Computed values

Within r2SCAN+rVV10, cation-deficient wurtzite AlN with 6.25% of cation sites vacant to compensate Zr on 18.8% of cation sites (0 GPa, Al$_{36}$Zr$_{9}$N$_{48}$ quasirandom supercell, single configuration) is found to have an ε$_{⊥}$^S (static, E ⊥ c) of 9.62 and a static relative permittivity ε$_{r}$ along c at constant strain of 15.90.